Calculated properties

HSE12 gives a (001)-oriented FeGeO₃ clinopyroxene surface (C2/c) (5.0 Å thick layer) a net magnetization of 0.8 μ_B/atom.
TASK predicts that a (101)-oriented Pb₂SSe surface (P4/nmm) (12.3 Å thick layer) has an electron affinity of 3.0 eV.
r2SCAN gives Al₃GaS₄Se₂ (Cm) a transverse wave speed c_T in a polycrystalline solid of 2.767 km/s and a Θ_D (elastic) of 313.5 K.
PBEsol gives a chromium-on-tantalum substitution in rhombohedral Ba₂BiTaO₆ (1/4 substitution) a calculated occupied-unoccupied gap of 0.043 eV.
vdW-DF3-opt2 predicts that Ti₂MnIr₂NiAl₂ (P4̄m2) has an average DOS within approximately ±0.4 eV of the Fermi level of 0.481 states/eV per atom.
PET-OMAD-S (machine-learned potential) predicts that ScNbGe (P4/nmm) (remark: doubtful: the cell is unstable against strain in DFT) has a stiffness matrix element C11 of 104.1 GPa, a stiffness matrix element C12 of 131.9 GPa, a stiffness matrix element C13 of 72.41 GPa, a stiffness matrix element C33 of 208.9 GPa and a stiffness matrix element C44 of 57.01 GPa.
BLYP predicts that Sr₃VN₃ (Cmcm) has a calculated largest E_g near the Fermi energy of 0.803 eV and a calculated occupied-unoccupied gap of 0.803 eV.
r2SCAN predicts that FeMnPtPd₂Ni₃ (Pm) has an average distance from Pt to its 12 nearest neighbors of 2.659 Å and an average distance from Mn to its 12 nearest neighbors of 2.638 Å.
PBEsol gives CoNi (P-3m1) a cell length a of 2.456 Å, a unit cell dimension c of 7.960 Å, a volumetric mass density of 9.396 g cm⁻³, a mean distance to the closest neighbouring atom of 2.426 Å and a minimum nearest-neighbour distance of 2.406 Å.
PBEsol gives Sc₂VAlO₆ (R3) a formation energy from the elements of -3.1 eV atom⁻¹.
r2SCAN predicts that a (100)-oriented W₂B₃ surface (Imm2) (12.1 Å thick layer) has a surface formation energy of 3.5 J/m^2.
HISS predicts that USb₂O₆ (C2/m) has a calculated minimum vertical band gap of 3.302 eV.
r2SCAN gives a (110) slab of HfPtNiIn (film thickness ~9 Å) an electron work function of 4.2 eV.
EAM (force field) predicts that FeNi₄Al (C2/m) has a bulk modulus B_0 of 111 GPa.
r2SCAN+D3(BJ) predicts that Mo₂S₃Te (Cm) has a cell volume per atom of 20 Å3/atom.
vdW-DF-cx gives a tin-on-bismuth substitution in KBiO₂ (C2/c) (1/8 substitution) a total magnetic moment per cell of 1 Bohr magnetons and a max. atomic spin moment m_s of 0.398 Bohr magnetons.
PBEsol predicts that NaAu3Co4O8 (Imm2) (remark: doubtful: the cell and its end members may not have kept one structure) has a ΔH_mix relative to AuCoO₂ (P63/mmc) and NaCoO₂ (P63/mmc) of 46.65 meV atom⁻¹.
r2SCAN-L gives Nb2V2B3 (C2/m) an average DOS within approximately ±0.4 eV of the Fermi level of 0.456 states/eV per atom.
TASK predicts that In₃GaS₄ (Pm) has a calculated largest E_g near the Fermi energy of 2.179 eV and a calculated occupied-unoccupied gap of 2.179 eV.
PET-OMat-S (machine-learned potential) gives PtCoNi₂Ge₄ (Pm) a formation energy from the elements of -0.3 eV atom⁻¹.
HSE06 predicts that the (100) surface of SrS3 (P-421m) (10.0 Å film) has a mean distance to the closest neighbouring atom of 2.298 Å, a vertical distance between the film's topmost and bottommost nuclei of 9.279 Å and a minimum nearest-neighbour distance of 2.048 Å.
rVV10 predicts that TaSe₂ (Cmce) has an average DOS within approximately ±0.4 eV of the Fermi level of 0.690 states/eV per atom.
PBEsol predicts that a (100) film of LaPdGe2Si (about 11 Å thick (on the ordered crystal's own axes)) has an average DOS within approximately ±0.2 eV of the Fermi level of 0.412 states/eV per atom.
BLYP gives a tin-on-thallium substitution in CrVO4-type TlPO₄ (1/6 substitution) (remark: doubtful: it includes the strain energy of another functional's geometry) a substitutional energy of -2.1 eV.